- Ba2Y2Ag2S2TeSe3 in Cm: PET-OMAD-S (machine-learned potential) Voigt–Reuss–Hill shear modulus 28.34 GPa, Young's modulus (Voigt–Reuss–Hill average) 71.35 GPa, maximum phonon frequency at Γ (simulation cell) 252.9 cm^-1, formation energy referenced to the Cmcm phases of BaYAgSSe2 and BaYAgSTe2 2.047 meV per atom, ν (Hill average) 0.259, longitudinal wave speed cL in a polycrystal 3.838 km s⁻¹
- rock-salt CsBr in Fm-3m: r²SCAN Voigt–Reuss–Hill shear modulus 5.40 GPa, Young's modulus (Voigt–Reuss–Hill average) 14.11 GPa, ΔE relative to the CsCl-type structure 5.43 meV per atom, ν (Hill average) 0.307, longitudinal wave speed cL in a polycrystal 2.318 km s⁻¹ [lab value: CsBr (CsCl type, Pm-3m): longitudinal speed of sound = 2.478 km/s (single crystal, 298 K, Hill average of single-crystal constants, ultrasonic pulse); CsBr (Pm-3m): shear modulus = 8.6 GPa, Young's modulus = 22 GPa, Poisson's ratio = 0.263 (298 K, adiabatic, Hill average of single-crystal elastic constants, ultrasonic)]
- Pb6ZnTe7 in I4/mmm: MACE-MPA-0 (machine-learned potential) Voigt–Reuss–Hill shear modulus 17.03 GPa, Young's modulus (Voigt–Reuss–Hill average) 42.80 GPa, second-order elastic constant C11 55.03 GPa, second-order elastic constant C12 30.24 GPa, second-order elastic constant C13 5.03 GPa, second-order elastic constant C33 73.40 GPa
- Ba2CrSbO6 in Fm-3m: PET-OMat-S (machine-learned potential) Voigt–Reuss–Hill shear modulus 94.06 GPa, Young's modulus (Voigt–Reuss–Hill average) 230.2 GPa, ν (Hill average) 0.224, longitudinal wave speed cL in a polycrystal 6.329 km s⁻¹, polycrystalline transverse sound velocity 3.776 km s⁻¹, Debye temperature from elastic constants 520.0 K
- YPd2As2 in P-3m1: PET-OMat-S (machine-learned potential) Voigt–Reuss–Hill shear modulus 21.18 GPa, Young's modulus (Voigt–Reuss–Hill average) 59.06 GPa, second-order elastic constant C11 133.1 GPa, second-order elastic constant C12 64.64 GPa, second-order elastic constant C13 77.94 GPa, second-order elastic constant C33 131.6 GPa
- InNi2Ga in P4/mmm: SevenNet-l3i5 (machine-learned potential) Voigt–Reuss–Hill shear modulus 20.98 GPa, Young's modulus (Voigt–Reuss–Hill average) 59.66 GPa, second-order elastic constant C11 140.9 GPa, second-order elastic constant C12 127.1 GPa, second-order elastic constant C13 113.5 GPa, second-order elastic constant C33 155.1 GPa
- LiCu2Si in Fm-3m, under 20 GPa: PET-OMAD-S (machine-learned potential) Voigt–Reuss–Hill shear modulus 78.40 GPa, Young's modulus (Voigt–Reuss–Hill average) 207.8 GPa, second-order elastic constant C11 238.7 GPa, second-order elastic constant C12 178.2 GPa, second-order elastic constant C44 145.1 GPa, ν (Hill average) 0.325
- Pt5Cd in C2/m: MACE-MPA-0 (machine-learned potential) Voigt–Reuss–Hill shear modulus 56.68 GPa, Young's modulus (Voigt–Reuss–Hill average) 155.9 GPa, ν (Hill average) 0.376, longitudinal wave speed cL in a polycrystal 3.905 km s⁻¹, polycrystalline transverse sound velocity 1.744 km s⁻¹, Debye temperature from elastic constants 231.7 K
- In4Al2P3Sb3 in P3m1: MACE-MPA-0 (machine-learned potential) Voigt–Reuss–Hill shear modulus 22.18 GPa, Young's modulus (Voigt–Reuss–Hill average) 58.57 GPa, second-order elastic constant C11 90.37 GPa, second-order elastic constant C12 39.61 GPa, second-order elastic constant C13 34.17 GPa, second-order elastic constant C33 93.14 GPa
- HfSn2C3 in P3m1: MACE-MPA-0 (machine-learned potential) Voigt–Reuss–Hill shear modulus 43.94 GPa, Young's modulus (Voigt–Reuss–Hill average) 118.1 GPa, second-order elastic constant C11 213.2 GPa, second-order elastic constant C12 99.78 GPa, second-order elastic constant C13 74.64 GPa, second-order elastic constant C33 209.8 GPa
- La2TiInO6 in R-3: GGA-PBEsol Voigt–Reuss–Hill shear modulus 49.84 GPa, Young's modulus (Voigt–Reuss–Hill average) 135.3 GPa, second-order elastic constant C11 264.9 GPa, second-order elastic constant C12 155.9 GPa, second-order elastic constant C13 97.36 GPa, second-order elastic constant C33 219.4 GPa
- SrCaO2 in I4_1/amd: PET-OMat-S (machine-learned potential) Voigt–Reuss–Hill shear modulus 61.91 GPa, Young's modulus (Voigt–Reuss–Hill average) 151.9 GPa, second-order elastic constant C11 173.7 GPa, second-order elastic constant C12 49.34 GPa, second-order elastic constant C13 51.65 GPa, second-order elastic constant C33 182.8 GPa
- LiCa2NTe in P4/mmm: PET-OMAD-S (machine-learned potential) Voigt–Reuss–Hill shear modulus 45.45 GPa, Young's modulus (Voigt–Reuss–Hill average) 107.2 GPa, second-order elastic constant C11 129.8 GPa, second-order elastic constant C12 20.50 GPa, second-order elastic constant C13 32.08 GPa, second-order elastic constant C33 81.02 GPa
- RuLiZn2 in Fm-3m: PET-MAD-S 1.6 (machine-learned potential) Voigt–Reuss–Hill shear modulus 37.04 GPa, Young's modulus (Voigt–Reuss–Hill average) 100.6 GPa, second-order elastic constant C11 131.1 GPa, second-order elastic constant C12 111.5 GPa, second-order elastic constant C44 82.23 GPa, ν (Hill average) 0.358
- ZnCuP2O7 in P1: SevenNet-l3i5 (machine-learned potential) Voigt–Reuss–Hill shear modulus 36.31 GPa, Young's modulus (Voigt–Reuss–Hill average) 94.29 GPa, ν (Hill average) 0.298, longitudinal wave speed cL in a polycrystal 5.650 km s⁻¹, polycrystalline transverse sound velocity 3.029 km s⁻¹, Debye temperature from elastic constants 445.5 K
- Na3VS2Se2 in Cmm2: PET-MAD-S 1.6 (machine-learned potential) Voigt–Reuss–Hill shear modulus 4.30 GPa, Young's modulus (Voigt–Reuss–Hill average) 11.24 GPa, maximum phonon frequency at Γ (simulation cell) 479.4 cm^-1, ν (Hill average) 0.308, longitudinal wave speed cL in a polycrystal 2.987 km s⁻¹, polycrystalline transverse sound velocity 1.574 km s⁻¹